First-principles data

1. Lu on top of InAs(100): r²SCAN with HSE06 band edges (remark: this method failed a lab check: a barrier's change between two contacts on one III–V crystal; this method failed a lab check: a barrier's change between two nitrides or other such compounds on Si or Ge) n-type Schottky barrier height -0.692 eV, p-type Schottky barrier height 0.942 eV
2. P42/nmc Nb4O5(100) on Fm-3m NaCl(110): r²SCAN+rVV10 with HSE06 band edges (remark: this method failed a lab check: a barrier's change between two metals on one substrate) n-type Schottky barrier height 1.15 eV, p-type Schottky barrier height 5.54 eV